According to DD-RSH-CAM, Sb on Mg's site in Mg3CdTe4 (P-43m) (an ordered alloy) has a no-phonon line energy for hole trapping by the defect in charge state 0 of 2.02 eV, a Franck–Condon relaxation energy on hole trapping by the 0 charge state of 0.84 eV, an avg. phonon energy (h⁺ capture at q = 0) of 12 meV, a lower-bound Huang-Rhys factor for capture of a hole by the defect with charge 0 of 69.1, a classical energy barrier for hole capture by multiphonon emission at charge 0 of 0.41 eV and a vertical emission energy for radiative hole capture by the 0 state of 1.17 eV.
According to DD-RSH-CAM, Moᵢ in tetragonal MgZnSe₂ (P4̄m2, no. 115) (atomically ordered alloy) (remark: a lower state may be missing; this method missed its lab check on levels) has a no-phonon line energy for hole trapping by the defect in charge state +1 of 2.11 eV, a Franck–Condon relaxation energy on hole trapping by the +1 charge state of 0.33 eV, an avg. phonon energy (h⁺ capture at q = +1) of 29 meV, a lower-bound Huang-Rhys factor for capture of a hole by the defect with charge +1 of 11.6, a classical energy barrier for hole capture by multiphonon emission at charge +1 of 2.37 eV and a vertical emission energy for radiative hole capture by the +1 state of 1.78 eV.
According to DD-RSH-CAM, Au_{Ta} in ferroelectric LiTaO₃ (R3c, no. 161) (remark: a charge may not be stable) has a ZPL position for electron capture by a center of charge -1 of 3.34 eV, a relaxation energy for electron capture in charge state -1 of 1.35 eV, an average vibrational quantum for electron capture by a centre of charge -1 of 81 meV, a lower bound on the Huang–Rhys factor S for electron capture in charge state -1 of 16.7, a classical barrier for nonradiative electron capture in the -1 charge state of 0.74 eV and a peak emission energy Eem for electron capture at charge -1 (if radiative) of 1.99 eV.